rutile SnO2 in #136, nearest-neighbor Zn_Sn–Zn_Sn pair, charge -3, spin 1/2, about Cs symmetry, nucleus: Sn with 6 O at 2.00 to 2.10 Å, 2.1 Å from the atom with the most spin by r2SCAN on HSE06 geometries (remark: the isotropic part lacks core polarization) → isotropic ¹¹⁹Sn hyperfine coupling a 238 MHz, axial ¹¹⁹Sn hyperfine coupling b (A∥ = a + 2b) 8.60 MHz